According to DFT-r2SCAN, solute Be atoms in OsAl [Pm-3m, #221] (Δμ_i ≤ 0 and vacancy E_f ≥ 0 as the only bounds on the rich limits, no limits from other compounds) (remark: this method missed its lab check; this route is in doubt) has an equilibrium activation energy of diffusion by Os vacancies, from its most stable site (Os-rich) of 4.40 eV, an equilibrium activation energy of diffusion by Al vacancies, from its most stable site (Os-rich) of 5.94 eV, an equilibrium activation energy of diffusion by Os vacancies, from its most stable site (Al-rich) of 3.19 eV and an equilibrium activation energy of diffusion by Al vacancies, from its most stable site (Al-rich) of 8.28 eV.